Simulation summary

RbGaPH (P3m1), Cs substituting for Rb, 1 in 9 | AM05 (remark: doubtful: it includes the strain energy of another functional's geometry) | ΔE_sub 0.08 eV
Hf6MnAs2 (P-62m), point defect P_{As}, 1-in-6 replacement | r²SCAN+rVV10 (remark: doubtful: it includes the strain energy of another functional's geometry) | ΔE_sub -0.33 eV
HfSnS2Se2 (C2), point defect As_{S} (3-fold site), 1-in-8 replacement | PBEsol | ΔE_sub 1.55 eV
GaP, point defect Co_{Ga}, 1-in-27 replacement | PBEsol (remark: doubtful) | ΔE_sub 1.33 eV
Zr2Si (I4/mcm), point defect Rh_{Zr}, 1-in-16 replacement | PET-OMat-S (machine-learned potential) | ΔE_sub 0.79 eV
PtTeCl2 (P21/m), point defect Bi_{Pt}, 1-in-8 replacement | r²SCAN+rVV10 | ΔE_sub 0.27 eV
Ta2V3Co (R-3m), point defect Nb_{V}, 1-in-12 replacement | r²SCAN | ΔE_sub 0.71 eV
Hf2Ti3Al2C3 (R3m), N substituting for C (next to 6 Hf), 1 in 12 | PET-MAD-S 1.6 (machine-learned potential) | ΔE_sub -1.89 eV